Within DFT (r2SCAN), the Cu-H pair (Cu on Ru's site and interstitial H) in Ru in P63/mmc (96-site supercell, 4.27 Å apart, sharing 1 host neighbour, H beside 6 Ru) is found to have a shortest H-Ru distance of 1.92 Å.